{"formula": "GaAlAs2 (P-4m2) with Si on 6.25% of the Ga sites (6.8×10²⁰ cm⁻³)", "case": "ordered alloy, periodic array of neutral dopants, at the undoped r2SCAN lattice, no spin-orbit coupling", "xc": "LAK on r2SCAN geometries", "remark": "the same calculation in HSE06 missed its lab check; the sampled k-points may miss some valleys", "rise of the absorption edge (undoped host with as many electrons in jellium) [eV]": 0.248, "optical effective mass (undoped host with as many electrons in jellium) [m_e]": 0.354, "unscreened plasma energy (undoped host with as many electrons in jellium) [eV]": 1.63}